First-principles data

According to r²SCAN, YScPtCu (Amm2) has an imaginary part of the dielectric constant due to interband transitions at 0.5 eV of 64, an imaginary part of the dielectric constant due to interband transitions at 0.75 eV of 65, an imaginary part of the dielectric constant due to interband transitions at 1 eV of 45, an imaginary part of the dielectric constant due to interband transitions at 1.25 eV of 29, an imaginary part of the dielectric constant due to interband transitions at 1.5 eV of 20 and an imaginary part of the dielectric constant due to interband transitions at 2 eV of 12.

According to r²SCAN, La2FeZnN (P4/mmm) has an imaginary part of the dielectric constant due to interband transitions at 3 eV of 8.3 and an imaginary part of the dielectric constant due to interband transitions at 5 eV of 4.9.

At the r²SCAN level, Y3MgCo2 (P4/mmm) shows an imaginary part of the dielectric constant due to interband transitions at 0.5 eV of 39, an imaginary part of the dielectric constant due to interband transitions at 0.75 eV of 30, an imaginary part of the dielectric constant due to interband transitions at 1 eV of 22, an imaginary part of the dielectric constant due to interband transitions at 1.25 eV of 18, an imaginary part of the dielectric constant due to interband transitions at 1.5 eV of 14 and an imaginary part of the dielectric constant due to interband transitions at 2 eV of 18.

At the r²SCAN level, ErPtSn (P-62m) shows an imaginary part of the dielectric constant due to interband transitions at 3 eV of 17 and an imaginary part of the dielectric constant due to interband transitions at 5 eV of 8.3.

At the r²SCAN level, Sc5Pd2Al4 (Pbam) shows an imaginary part of the dielectric constant due to interband transitions at 0.5 eV of 63, an imaginary part of the dielectric constant due to interband transitions at 0.75 eV of 38, an imaginary part of the dielectric constant due to interband transitions at 1 eV of 36, an imaginary part of the dielectric constant due to interband transitions at 1.25 eV of 27, an imaginary part of the dielectric constant due to interband transitions at 1.5 eV of 25 and an imaginary part of the dielectric constant due to interband transitions at 2 eV of 21.

At the r²SCAN level, Mg2Pt2Zn3 (C2/m) shows an imaginary part of the dielectric constant due to interband transitions at 0.5 eV of 46, an imaginary part of the dielectric constant due to interband transitions at 0.75 eV of 44, an imaginary part of the dielectric constant due to interband transitions at 1 eV of 43, an imaginary part of the dielectric constant due to interband transitions at 1.25 eV of 26, an imaginary part of the dielectric constant due to interband transitions at 1.5 eV of 17 and an imaginary part of the dielectric constant due to interband transitions at 2 eV of 15.

According to r²SCAN, YMgAg (Pnma) has an imaginary part of the dielectric constant due to interband transitions at 3 eV of 6.2 and an imaginary part of the dielectric constant due to interband transitions at 5 eV of 5.1.

At the r²SCAN level, Co4ZnGe6 (I-42m) shows an imaginary part of the dielectric constant due to interband transitions at 3 eV of 18 and an imaginary part of the dielectric constant due to interband transitions at 5 eV of 14.